When Br_O in β-gallia (threefold (two octahedral Ga neighbors) O site, charge +1, no free-carrier scattering, 1e20 defects/cm³, averaged over directions) is calculated with PBEsol (partly with r2SCAN force constants) + T-matrix and Boltzmann transport (remark: the same calculation in r2SCAN missed its lab check on dopants that give free carriers; the defect's scattering is probably a little low), the lattice thermal conductivity (LTC) at T = 200 K is 20.9 W/m-K, the lattice thermal conductivity (LTC) at T = 400 K is 10.5 W/m-K and the lattice thermal conductivity (LTC) at T = 600 K is 7.10 W/m-K. We ran r2SCAN+rVV10 on a short-circuited Pt(111)/wurtzite Al0.67Sc0.33N(0001)/Pt(111) capacitor (8 cation planes thick, ordered alloy with zigzag chains of the rarer cation, fcc Pt strained to fit the film, abrupt single-domain model, with Sc in place of all the outermost cations at its top interface, polarized toward the top interface, planes counted from the interface that the polarization points away from) (remark: not checked against measurements) and found that its N(EF) in cation plane 1 is 0.022 per eV per cation, its N(EF) in cation plane 2 is 0.0024 per eV per cation, its N(EF) in cation plane 3 is 0.00033 per eV per cation, its N(EF) in cation plane 4 is 8.2e-05 per eV per cation, its N(EF) in cation plane 5 is 0.00015 per eV per cation and its N(EF) in cation plane 6 is 0.00064 per eV per cation. We ran r2SCAN+rVV10 on the Ti_3 cluster on Mo(110) with a 1/2 ML (2×1) O overlayer in threefold hollows (lowest form found, including any reaction with the surface) (remark: this method missed its lab check; it reacts with the surface, and a lower structure may well be missing) and found that its binding energy per atom relative to isolated adatoms (positive = bound) is 0.95 eV, its ΔE per atom relative to bulk metal is -1.12 eV and its binding energy per atom relative to free atoms (positive = bound) is 6.00 eV. When an In atom (bonded to 5 O; 2.50 Å from the defect) at an O vacancy holding two H (charge 0; as two H on metals; the missing O was bonded to 3 In; nearest metals In at 1.8 Å, In at 2.3 Å, In at 2.4 Å, In at 3.1 Å and In at 3.3 Å) in amorphous In-Zn oxide (In:Zn = 5:1) is calculated with r²SCAN (remark: such values missed their lab check, which had only other elements; a learned potential made the glass), the ¹¹⁵In quadrupolar coupling constant C_Q is -169 MHz and the EFG tensor asymmetry is 0.29. When a pair made of a vanadium-on-Si substitution and a P-on-Si substitution in 4H-carborundum (4H polytype, charge 0, spin 1, on the quasi-cubic site of Si and the quasi-cubic site of Si, about C1 symmetry, nucleus: Si with 4 C at 1.83 to 1.93 Å, 3.08 Å from the atom with the most spin) is calculated with HSE06 (remark: the isotropic part lacks core polarization), the isotropic part of the ²⁹Si hyperfine tensor is -16.8 MHz and the ²⁹Si anisotropic HFCC A_aniso (A∥ = A_iso + 2A_aniso) is -0.78 MHz. We ran HSE06 on Si on N's site with added H near the interface of Si3N4 on the polar faces of GaN (3.9 Å into the GaN from interface 1, the Ga face, (0001), of GaN against Si3N4) (remark: one site in one model; its depth differs with its charge) and found that its net magnetic moment (spin only) in charge state +4 is 0.00 μB. When the reaction Si-CH3 + CH3OH → Si-OCH3 + CH4 of one molecule with one Si-CH3 bond in porous organosilicate glass (SiCOH) with two methyl groups to three Si (modelled as Si27C18O45H54) (at one 1.84 Å bond picked as typical, with the attacked Si bonded to 3 O and 1 C, and the leaving C to 3 H and 1 Si at angles of 111°, 111° and 111° to the bond, before the molecule comes) is calculated with r2SCAN+rVV10 (remark: the glass is a bond-switching model), the q_Bader(attacked Si) is 3.16 e and the Bader charge on the leaving C atom is -0.76 e. When the removal of one surface atom as NH3(g) on β-Si3N4(0001) surface bearing 6.0 OH and 6.0 NH per nm², with 2.7 HCl per nm² adsorbed (1.50 nm² cell) is calculated with r2SCAN+rVV10 (remark: not checked against measurements; a rebuilt layer, which a real surface needn't reach; an upper bound; the starting surface has a lower form), the E_rem, lowest value among the sites found, any ligands sourced from the surface is 1.24 eV. We ran LAK on r2SCAN geometries on an O atom (bonded to 2 In and 2 Zn; 4.00 Å from the defect) at interstitial H (charge -1; as a hydroxyl; nearest metals Zn at 2.5 Å, Zn at 2.6 Å, Zn at 2.7 Å, Zn at 2.8 Å and Zn at 2.9 Å) in amorphous In-Zn-O with In:Zn = 1:2 (remark: such values missed their lab check; a learned potential made the glass; it may ionize in a larger cell; metals trap two of the electrons, and in HSE06 such forms are almost never as stable as charge +1; includes a lasting rearrangement of the glass) and found that its ¹⁷O quadrupole coupling constant (C_Q) is -2.99 MHz. We ran r²SCAN on an O atom (bonded to 1 In and 2 Ga; 3.07 Å from the defect) at an O vacancy holding one H (charge +1; as H on metal; the missing O was bonded to 2 In and 2 Ga; nearest metals Ga at 2.1 Å, In at 2.2 Å, Ga at 2.4 Å, In at 2.9 Å and In at 3.4 Å) in amorphous In-Ga-O with In:Ga = 1:1 (remark: not checked against measurements; a learned potential made the glass; the structure isn't a minimum in HSE06; without the cell's charged background, about 0.2 eV higher per unit of positive charge; with the core hole its sign may differ) and found that its ΔEB(O 1s, initial state) with respect to the pristine-film O average is 0.19 eV and its initial-state ΔBE(O 1s) vs. the same atom without the defect is 0.22 eV. We ran transition-state theory on HSE06-D3(BJ)//r2SCAN+rVV10 on the etch step (*GeH)(*Si)2Si(OH) + HF(g) + H2O(g) → (*Si)2SiF(OH) + *GeH2 + H2O(g) (HF breaking the Si-Ge dimer bond, with H2O as the proton's relay) on Si0.5Ge0.5(100) with each Si–Ge dimer capped by OH at Si and H at Ge, alternating sides along the row (at the Si that starts bonded to O at 1.66, Si at 2.35, Si at 2.36 and Ge at 2.47 Å, whose 2.47 Å bond breaks, 1.22 nm² cell) (remark: r2SCAN+rVV10 missed its lab check on barriers; one random arrangement of the alloy) and found that its log10 of the elementary-step rate constant in s⁻¹ from the adsorbed state at T = 25 °C is -4.3, its log10 of the elementary-step rate constant in s⁻¹ from the adsorbed state at T = 250 °C is 2.1 and its log10 of the elementary-step rate constant in s⁻¹ from the adsorbed state at T = 600 °C is 5.4. When an In atom (bonded to 6 O; 3.58 Å from the defect) at interstitial H (charge -1; as H on metal; nearest metals In at 2.0 Å, In at 2.0 Å, Ga at 3.0 Å, Ga at 3.2 Å and In at 3.5 Å) in amorphous In-Ga-O with In:Ga = 2:1 is calculated with LAK on r2SCAN geometries (remark: such values missed their lab check, which had only other elements; a learned potential made the glass; usually not the lowest form at this charge; includes a lasting rearrangement of the glass), the ¹¹⁵In quadrupolar coupling constant C_Q is 166 MHz.